DFT-PBEsol predicts that GaIn$_2$AsP$_2$ (space group No. 44) has a lowest zone-center optical phonon frequency (negative if imaginary) of 65.59 cm⁻¹, an isotropic average of the lattice thermal conductivity tensor at 300 K of 26.12 W m-1 K-1 and an average lattice thermal conductivity of the isotopically pure crystal at 300 K of 26.32 W m-1 K-1.
DFT-PBEsol predicts that AlGa$_2$AsSb$_2$ (space group No. 156) (using the Ga$_2$AlPSb$_2$ cell parameters) has a lowest zone-center optical phonon frequency (negative if imaginary) of 40.06 cm⁻¹.
HSEsol predicts that TiGe$_2$ (titanium digermanide) (space group No. 139) (using the MoGe$_2$ cell parameters) has a lowest zone-center optical phonon frequency (negative if imaginary) of 156.0 cm⁻¹.
DFT (r2SCAN) predicts that Al$_3$PSb$_2$ (space group No. 156) (uniaxially strained by +1.6% along [0001]) has a lowest zone-center optical phonon frequency (negative if imaginary) of 39.04 cm⁻¹, an isotropic average of the lattice thermal conductivity tensor at 300 K of 24.69 W m-1 K-1, a basal-plane (⊥ c) lattice thermal conductivity at T = 300 K of 28.50 W m-1 K-1 and an average lattice thermal conductivity of the isotopically pure crystal at 300 K of 25.20 W m-1 K-1.
DFT (r2SCAN) gives B$_2$PSb (space group No. 12) a lowest zone-center optical phonon frequency (negative if imaginary) of -197.3 cm⁻¹.
rev-vdW-DF2 predicts that Ca$_3$SeC$_3$ (space group No. 187) has a lowest zone-center optical phonon frequency (negative if imaginary) of 74.83 cm⁻¹.
DFT-PBEsol gives Mo2WSi6 (space group C222) a lowest zone-center optical phonon frequency (negative if imaginary) of 169.8 cm⁻¹.
DFT (r2SCAN) gives Ir5Au (space group P4/mmm) a lowest zone-center optical phonon frequency (negative if imaginary) of 65.38 cm⁻¹.
PET-MAD-S 1.6 (machine-learned potential) predicts that CsHBrI (space group No. 6) has a lowest zone-center optical phonon frequency (negative if imaginary) of 33.06 cm⁻¹.
PET-OMat-S (machine-learned potential) gives NbWRuCu (space group Pmm2) a lowest zone-center optical phonon frequency (negative if imaginary) of 43.45 cm⁻¹.
DFT-PBEsol predicts that InPd$_2$Au (space group No. 123) has a lowest zone-center optical phonon frequency (negative if imaginary) of 101.0 cm⁻¹, a phonon-limited basal-plane resistivity at 300 K of 10.55 μΩ cm, a c-axis resistivity due to electron-phonon scattering at 300 K of 7.094 μΩ cm, an electron-phonon coupling parameter of 0.119 and an electronic mean free path ℓ at 300 K of 27.75 nm.
HISS predicts that VPd3 (space group Pm-3m) (+1.5% uniaxial strain along [111]) (remark: not the ground state; doubtful) has a lowest zone-center optical phonon frequency (negative if imaginary) of 123.7 cm⁻¹.
DFT (r2SCAN) predicts that Cu$_4$AuHf (space group No. 216) ((001) plane strained biaxially by +2%, remaining dimensions unchanged) has a lowest zone-center optical phonon frequency (negative if imaginary) of 87.84 cm⁻¹.
rVV10 gives ZrMoSe3Te (space group P3m1) (+4.5% shear strain between [1-100] and [0001]) a lowest zone-center optical phonon frequency (negative if imaginary) of 17.74 cm⁻¹.
hybrid DFT (HSE06) predicts that Lu$_4$CS$_3$ (space group No. 139) has a lowest zone-center optical phonon frequency (negative if imaginary) of 74.99 cm⁻¹.
MEAM (force field) gives B19 PtMo ([010], [001] shear strain component = +2.4%) a lowest zone-center optical phonon frequency (negative if imaginary) of 78.40 cm⁻¹.
DFT-PBEsol predicts that PdFe$_2$ (space group No. 65) has a lowest zone-center optical phonon frequency (negative if imaginary) of 117.0 cm⁻¹.
DFT (LDA) gives Sn2PbSi (space group P-6m2) a lowest zone-center optical phonon frequency (negative if imaginary) of 23.27 cm⁻¹.
DFT (r2SCAN) gives CdCa$_2$O$_3$ (space group No. 71) a lowest zone-center optical phonon frequency (negative if imaginary) of -192.7 cm⁻¹, a one-third of the trace of the high-frequency dielectric tensor of 4.353 and a directionally averaged long-wavelength refractive index of 2.086.
DFT (r2SCAN) gives PbZnCa (space group No. 186) (at 0.5 GPa) a lowest zone-center optical phonon frequency (negative if imaginary) of 68.47 cm⁻¹.
hybrid DFT (HSE06) predicts that PdPtTa$_2$ (space group No. 38) has a lowest zone-center optical phonon frequency (negative if imaginary) of 91.24 cm⁻¹.
DFT-PBEsol predicts that ThCa$_2$S$_4$ (space group No. 65) has a lowest zone-center optical phonon frequency (negative if imaginary) of 58.74 cm⁻¹, a one-third of the trace of the high-frequency dielectric tensor of 5.086 and a directionally averaged long-wavelength refractive index of 2.255.
MACE-MPA-0 (machine-learned potential) gives Ag$_2$TeI$_4$ (space group No. 87) (under biaxial strain of -0.8% in the (100) plane) a lowest zone-center optical phonon frequency (negative if imaginary) of 32.53 cm⁻¹.
SevenNet-l3i5 (machine-learned potential) gives scheelite-type lutetium orthovanadate (space group No. 88) (at 10 GPa) a lowest zone-center optical phonon frequency (negative if imaginary) of 114.2 cm⁻¹.